Simulation summary

compound; space group; system; method; result; observed
wurtzite gallium(III) antimonide; -; -; PET-OMat-S (machine-learned potential); "Voigt–Reuss–Hill shear modulus 27.37 GPa; isotropic Young's modulus in the Voigt–Reuss–Hill (VRH) scheme 67.88 GPa; elastic constant C11 82.78 GPa; elastic constant C12 28.74 GPa; elastic constant C13 18.93 GPa; elastic constant C33 92.97 GPa"; "GaSb (F-43m): Young's modulus 85 GPa (polycrystal, 298 K); GaSb (zincblende, F-43m): shear modulus 35.4 GPa (isotropic polycrystal average)"
In₃TiO₆; R3, No. 146; -; SevenNet-l3i5 (machine-learned potential); "Voigt–Reuss–Hill shear modulus 47.18 GPa; isotropic Young's modulus in the Voigt–Reuss–Hill (VRH) scheme 126.3 GPa; elastic constant C11 224.7 GPa; elastic constant C12 125.5 GPa; elastic constant C13 92.15 GPa; elastic constant C33 150.1 GPa"; -
Zr₂CaSrO₆; Cmmm, No. 65; -; MACE-MPA-0 (machine-learned potential); "Voigt–Reuss–Hill shear modulus 85.84 GPa; isotropic Young's modulus in the Voigt–Reuss–Hill (VRH) scheme 215.9 GPa; Poisson's ratio (Hill) 0.258; longitudinal sound speed in the polycrystalline material 7.404 km/s; transverse sound velocity v_t of the polycrystalline aggregate 4.230 km/s; elastic-constant Debye temperature T_D 579.9 K"; -
Ga2AlP3; I-4m2; on the lattice of Ga2AlAs3; PBEsol; "Voigt–Reuss–Hill shear modulus 45.04 GPa; isotropic Young's modulus in the Voigt–Reuss–Hill (VRH) scheme 103.0 GPa; elastic constant C11 113.8 GPa; elastic constant C12 5.50 GPa; elastic constant C13 25.34 GPa"; -
TiCuO₂; R3̄m, No. 166; -; CHGNet 0.3.0 (machine-learned potential); "Voigt–Reuss–Hill shear modulus 25.43 GPa; isotropic Young's modulus in the Voigt–Reuss–Hill (VRH) scheme 72.15 GPa; Poisson's ratio (Hill) 0.419; longitudinal sound speed in the polycrystalline material 5.946 km/s; transverse sound velocity v_t of the polycrystalline aggregate 2.225 km/s; elastic-constant Debye temperature T_D 332.2 K"; -
GeZr₂O₆; C2, No. 5; -; PBE; "Voigt–Reuss–Hill shear modulus 11.06 GPa; isotropic Young's modulus in the Voigt–Reuss–Hill (VRH) scheme 22.13 GPa; Poisson's ratio (Hill) 0.001; longitudinal sound speed in the polycrystalline material 2.725 km/s; transverse sound velocity v_t of the polycrystalline aggregate 1.926 km/s"; -
GeSb7; R3m; -; MACE-MPA-0 (machine-learned potential); "Voigt–Reuss–Hill shear modulus 10.33 GPa; isotropic Young's modulus in the Voigt–Reuss–Hill (VRH) scheme 28.25 GPa; elastic constant C11 70.29 GPa; elastic constant C12 27.71 GPa; elastic constant C13 24.95 GPa; elastic constant C33 38.88 GPa"; -
SiGe₉; Imm2, No. 44; -; GFN1-xTB (tight binding); "Voigt–Reuss–Hill shear modulus 34.29 GPa; isotropic Young's modulus in the Voigt–Reuss–Hill (VRH) scheme 88.24 GPa"; -